When Pd_Hf in ferroelectric orthorhombic HfO2 is calculated with r2SCAN (remark: this charge state isn't settled), the nearest-neighbor Pd-O distance (charge state -2) is 2.15 angstrom and the magnitude of the Pd displacement from its lattice site for defect charge -2 is 0.26 angstrom. When Pd on Mg's site in MgO (Fm-3m) is calculated with DD-RSH-CAM, the nearest-neighbor Pd-O distance (charge state +2) is 1.99 angstrom, the magnitude of the Pd displacement from its lattice site for defect charge +2 is 0.00 angstrom, the nearest-neighbor Pd-O distance (charge state +1) is 2.03 angstrom, the magnitude of the Pd displacement from its lattice site for defect charge +1 is 0.00 angstrom, the nearest-neighbor Pd-O distance (charge state 0) is 2.19 angstrom and the magnitude of the Pd displacement from its lattice site for defect charge 0 is 0.00 angstrom.